Task: estimate the DFT-r2SCAN result for VNi₄₇Ge₁₆ (I4/mmm).
Answer: enthalpy of formation -0.24 eV per atom

Q: What does DFT-r2SCAN give for RuRh₃₆Sn₂₃ (R3) (spin-paired calculation)?
A: The enthalpy of formation is -0.29 eV per atom.

Q: What does DFT-r2SCAN give for TiTaC₂ (R3̄m)?
A: The enthalpy of formation is -0.90 eV per atom.

Task: estimate the DFT-r2SCAN result for NaSr₂Ta₃O₉ (P3̄m1).
Answer: enthalpy of formation -3.07 eV per atom

Q: What does DFT-r2SCAN give for Cu₁₆Zn₇CrSn₈S₃₂ (C2)?
A: The enthalpy of formation is -0.56 eV per atom.

Task: estimate the DFT-r2SCAN result for SrCaO2 (R-3m).
Answer: enthalpy of formation -3.07 eV per atom

Q: What does r2SCAN+U give for ZnNiTe3O8 (C2)?
A: The enthalpy of formation is -1.30 eV per atom.

Task: estimate the r2SCAN+rVV10 result for TlNbOBr4 (C2).
Answer: enthalpy of formation -1.42 eV per atom

Q: What does DFT-r2SCAN give for TiZn₄ (I4/m) (spin-paired calculation)?
A: The enthalpy of formation is -0.03 eV per atom.

Q: What does DFT-r2SCAN give for V₁₆CuGa₇C₈ (P6̄m2) (spin-paired calculation)?
A: The enthalpy of formation is -0.55 eV per atom.

Q: What does DFT-r2SCAN give for Ta2Ga3Al3 (P-4m2)?
A: The enthalpy of formation is -0.32 eV per atom.

Q: What does HSE06+D3 give for In₄Sb₃As (P4̄3m)?
A: The enthalpy of formation is -0.15 eV per atom.